Calculated properties

- GaThSbO₆ (space group P312, No. 149): r2SCAN, static, by perturbation theory static Kurtz–Perry coefficient dKP 0.96 pm/V, largest zero-frequency second-harmonic coefficient d for co-polarized fields 1.39 pm/V
- LaPt2CdIn (space group I-4m2): DFT (PBEsol) density 11.58 g/cm^3, density of states at the Fermi energy 0.57 per eV per atom